{"formula": "Mg substituting for In near the a-HfO2/a-In2O3 interface", "case": "a-In2O3 side of interface 1, d = 3.0 Å", "xc": "HISS", "remark": "one site in one model; a metastable level in HSE06; the same calculation in HSE06 missed its lab check", "thermodynamic transition level ε(0/-1) relative to the valence band maximum of amorphous In2O3 [eV]": 1.11}